First-principles data

* InCrGaF6 in C2, no. 5, neutral F vacancy (site 1 of 3), 27 atoms/cell: DFT-PBEsol (remark: doubtful) calculated widest DOS gap near the Fermi level EF 0.474 eV
* Bi3InS6 in Cmc21, no. 36, neutral Bi on the In site, 40 atoms/cell: r2SCAN+SOC calculated widest DOS gap near the Fermi level EF 0.938 eV, calculated HOMO-LUMO gap 0.938 eV
* PbCd5S3Te3 in Cm, no. 8, neutral S vacancy (site 2 of 3), 36 atoms/cell: DFT-HSE06 calculated widest DOS gap near the Fermi level EF 1.657 eV, calculated HOMO-LUMO gap 1.657 eV
* cubic SrTiO3 in Pm-3m, no. 221, Pd substitutional on Ti, substitution level 1/8: DFT-HSE06 calculated widest DOS gap near the Fermi level EF 2.401 eV, calculated HOMO-LUMO gap 2.401 eV; vs experiment: undoped SrTiO3 (Pm-3m): band gap 3.2 eV (bulk)
* V2O3F3 in P1, no. 1, Mo substitutional on vanadium (site 1 of 4), substitution level 1/12: HSE03 (remark: doubtful) calculated widest DOS gap near the Fermi level EF 2.506 eV
* InAs, Mo substitutional on In, substitution level 1/16: DFT-HSE06 calculated widest DOS gap near the Fermi level EF 0.649 eV, calculated HOMO-LUMO gap 0.000 eV; vs experiment: undoped InAs (F-43m): band gap 0.36 eV (300 K)
* SrBiAsO5 in P-1, no. 2, Cl substitutional on O (site 5 of 5), substitution level 1/30: MGGAC (remark: doubtful) calculated widest DOS gap near the Fermi level EF 1.482 eV
* Sn3Pt2S8Se2 in P3m1, Sb substituting for S (site 5 of 8), 1 in 24: HSE06+D3(BJ) calculated widest DOS gap near the Fermi level EF 0.287 eV, calculated HOMO-LUMO gap 0.000 eV